First-principles data

Within r2SCAN+rVV10, a free-standing (011) slab of polar orthorhombic (Pca21) ZrO₂ with 8 cation layers (c as the polar axis, 3 surface oxygen exchanged one-for-one for NH on each side per 38 Å² cell) (remark: not checked against measurements; it may have no barrier to the lower form; only metastable) is found to have an average cation Bader charge in cation layer 1 (counted from the positive polar surface) of 2.53 e, an average cation Bader charge in cation layer 2 (counted from the positive polar surface) of 2.61 e, an average cation Bader charge in cation layer 3 (counted from the positive polar surface) of 2.66 e, an average cation Bader charge in cation layer 4 (counted from the positive polar surface) of 2.68 e, an average cation Bader charge in cation layer 5 (counted from the positive polar surface) of 2.68 e and an average cation Bader charge in cation layer 6 (counted from the positive polar surface) of 2.66 e.
a free-standing (001) film of 12 cation layers cut from polar orthorhombic (Pca21) HfO2 (polar axis c, 1×2 cell, with 1 × (O²⁻ added on the positive face and O²⁻ taken off on the negative face) per 52 Å² cell) was studied in r2SCAN+rVV10 (remark: not checked against measurements), where its average cation Bader charge in cation layer 1 (counted from the positive polar surface) equals 2.57 e, its average cation Bader charge in cation layer 2 (counted from the positive polar surface) equals 2.65 e, its average cation Bader charge in cation layer 3 (counted from the positive polar surface) equals 2.66 e, its average cation Bader charge in cation layer 4 (counted from the positive polar surface) equals 2.66 e, its average cation Bader charge in cation layer 5 (counted from the positive polar surface) equals 2.66 e and its average cation Bader charge in cation layer 6 (counted from the positive polar surface) equals 2.66 e.
Within r2SCAN+rVV10, a free-standing (111) slab of polar orthorhombic (Pca21) Hf₀.₅Zr₀.₅O₂ with 2 cation layers (polar axis: c, ordering: alternate Hf and Zr planes, adsorbates: none) (remark: not checked against measurements) is found to have an average cation Bader charge in cation layer 1 (counted from the positive polar surface) of 2.64 e and an average cation Bader charge in cation layer 2 (counted from the positive polar surface) of 2.64 e.